LAK on r²SCAN geometries gives a Zn atom (bonded to 4 O; 3.85 Å from the defect) at interstitial H (charge -1; as a hydroxyl; nearest metals Zn at 2.3 Å, Zn at 2.4 Å, Zn at 2.4 Å, Zn at 2.5 Å and In at 2.8 Å) in amorphous ternary oxide containing indium and zinc in a mole ratio of 1 to 5 (remark: such values missed their lab check; a learned potential made the glass; it may ionize in a larger cell; metals trap two of the electrons, and in HSE06 such forms are almost never as stable as charge +1) a ⁶⁷Zn quadrupole coupling C_Q (eQV_zz/h) of -20.2 MHz.